CoBiS (Pmn2_1, orthorhombic), +0.75% biaxial strain parallel to (010)
functional: r²SCAN
remark: without LO-TO splitting
highest zone-center phonon: 316 cm⁻¹

ordered Mg0.25Hg0.75Se0.25Te0.75 (R3m, rhombohedral), +1.6% biaxial strain parallel to (0001)
functional: GGA-PBEsol
remark: without LO-TO splitting
highest zone-center phonon: 250 cm⁻¹

Ti2WNi (P4/mmm, tetragonal)
functional: GGA-PBEsol
remark: without LO-TO splitting
highest zone-center phonon: 306 cm⁻¹

δ-AuSn (P63/mmc), -0.5% uniaxial strain along [0001]
functional: r²SCAN
remark: without LO-TO splitting
highest zone-center phonon: 162 cm⁻¹